Formula & Symmetry & Theory & Result \\
\hline
PtAu5Zn8 & I-4, No. 82 & r²SCAN & permittivity at 633 nm (ε1) -25; permittivity at 633 nm (ε2) 17 \\
Rb3LaCe2Se6 & C2/m, No. 12 & r2SCAN+rVV10 shifted to the HSE06 gap & refractive index at long wavelengths 2.05; electronic permittivity 4.19; refractive index at 589 nm 2.11; birefringence at long wavelengths 0.093; birefringence at 589 nm 0.109; Abbe number 24 \\
Ti9C2N4 & P-3c1, No. 165 & r²SCAN & elastic constant (C11) 382 GPa; elastic constant (C12) 179 GPa; elastic constant (C13) 130 GPa; elastic constant (C33) 432 GPa; elastic constant (C44) 134 GPa; elastic constant (C14) 7.3 GPa \\
HfZr2C2 & Immm, No. 71 & r²SCAN & electrons per atom (filled shells, Hf 5d) 2.8; electrons per atom (filled shells, Zr 4d) 2.8; band centre from the Fermi level (filled shells, Zr 4d) -2.63 eV; electrons per atom (filled shells, C 2p) 3.3; band centre from the Fermi level (filled shells, C 2p) -3.14 eV \\
NiRh3Ga4 & Fmmm, No. 69 & r²SCAN & mean Bader charge (Ni) -0.19 e; mean Bader charge (Rh) -0.72 e; mean Bader charge (Ga) 0.59 e \\
MgFeSn4 & I4/mcm & r²SCAN & nearest neighbours (Fe–Sn) 2.85 Å; nearest neighbours (Mg–Fe) 2.89 Å \\
PrMgSi2 & I41/amd, No. 141 & r²SCAN & resistivity times mean free path along worst axis 60.2 ×10⁻¹⁶ Ω m² \\
CsMgAlF6 & Imma, No. 74 & r²SCAN & electrons per atom (filled shells, Cs 5p) 5.9; band centre from the valence band top (filled shells, Cs 5p) -4.38 eV; electrons per atom (filled shells, Al 3p) 0.5; band centre from the valence band top (filled shells, Al 3p) -3.54 eV; electrons per atom (filled shells, F 2p) 5.8; band centre from the valence band top (filled shells, F 2p) -1.72 eV \\
AgGaTe2 & R3m, No. 160 & r2SCAN+rVV10 & electrons per atom (filled shells, Ag 4d) 9.8; band centre from the Fermi level (filled shells, Ag 4d) -4.47 eV; electrons per atom (filled shells, Ga 4s) 1.2; band centre from the Fermi level (filled shells, Ga 4s) -7.44 eV; electrons per atom (filled shells, Ga 4p) 1.8; electrons per atom (filled shells, Te 5s) 1.7 \\
LuMn6Ge6 & P6/mmm & r²SCAN & reflectance (450 nm) 46 %; reflectance (550 nm) 49 %; reflectance (633 nm) 55 %; reflectance (650 nm) 54 % \\
BaBiBSe4 & C2/m, No. 12 & r2SCAN+rVV10 & mean Bader charge (Ba) 1.50 e; mean Bader charge (Bi) 1.09 e; mean Bader charge (B) 1.09 e; mean Bader charge (Se) -0.92 e \\
LaPtZnGe2 & P4/nmm, No. 129 & r²SCAN & elastic constant (C11) 162 GPa; elastic constant (C12) 64.3 GPa; elastic constant (C13) 79.0 GPa; elastic constant (C33) 149 GPa; elastic constant (C44) 51.6 GPa; elastic constant (C66) 41.2 GPa \\